[PBE] LaRu₄P₁₂ in Im3̄, no. 204, biaxially strained by -0.5% in the (001) plane: volume per atom = 15.6 Å3/atom
[PBE+SOC] AuAg in P6̄m2, no. 187: average band velocity magnitude at EF = 11.97 10⁵ m/s
[PBE+D3(BJ)] BiSbSeTe₂ in C2/m, no. 12: cell length a = 19.84 Å, cell length b = 4.243 Å, lattice parameter c = 7.361 Å, crystal density = 7.181 g cm⁻³, ⟨dNN⟩ = 3.003 Å, β (conventional cell) = 97.05 deg
[Tersoff (force field)] zinc-blende SiGe in F-43m: G_Hill = 56.96 GPa, Hill Young's modulus EH = 140.1 GPa, ΔE relative to Cm = 2.21 meV atom⁻¹
[r2SCAN+D3(BJ)] ordered AlSe₀.₇₅S₀.₂₅ in P3m1, no. 156, biaxially strained by +2.4% in the (0001) plane: cell length a = 3.781 Å, lattice parameter c = 16.08 Å, crystal density = 3.143 g cm⁻³, ⟨dNN⟩ = 2.433 Å, shortest bond length from Al to its first coordination sphere = 2.373 Å, longest Al–X distance (X = first-shell neighbor) = 2.569 Å
[PBE] Zr₂InSe₃ in P3̄m1, no. 164: heat of formation = -1.01 eV per atom
[LDA] CdSn₃O₄ in P4mm, no. 99: calculated smallest valence-to-conduction band gap at the same k-point = 1.197 eV
[PBEsol] PbCaRu₂O₆ in I4̄2m, no. 121: magnetization M = 0.28 μB per atom
[PBE] ordered SrZr₀.₅Ti₀.₅O₃ in Amm2, no. 38: volume per atom = 13.7 Å3/atom
[PBEsol] 8H-SiC, +3% biaxial (0001) strain at constant perpendicular cell length: static εr = 10.9; vs measured: unstrained SiC (6H, P63mc): static permittivity = 10.2 (low frequency)
[PBEsol] AgLiTaNbO6 in R3, +2% uniaxial strain along [0001], other dimensions held (remark: doubtful: it includes the strain energy of another functional's geometry): ΔE vs. the undeformed cell = 9.433 meV atom⁻¹
[r²SCAN] ordered Sr₀.₅Ca₀.₅ZrO₃ in P4/mmm, no. 123 (remark: doubtful: it includes the strain energy of another functional's geometry): heat of formation = -3.52 eV per atom
[PBEsol] ferroelectric orthorhombic HfO₂, 2.5 GPa: conduction-band effective mass = 1.76 m_0
[mBJ] ordered Hg₀.₅Zn₀.₅Se in P3m1, no. 156: hole effective mass (harmonic mean over directions) = 0.303 m_0
[PBEsol] LiNb₂AgO₆ in R32, no. 155, -1% uniaxial deformation along [0001]: cell length a = 5.353 Å, lattice parameter c = 13.65 Å, crystal density = 5.833 g cm⁻³, ⟨dNN⟩ = 2.022 Å, shortest bond length from Nb to its first coordination sphere = 1.979 Å, longest Nb–X distance (X = first-shell neighbor) = 1.993 Å
[TPSS] MnPtGa in P6₃/mmc, no. 194, biaxially strained by -2.4% in the (0001) plane: calculated energy gap = 0.00 eV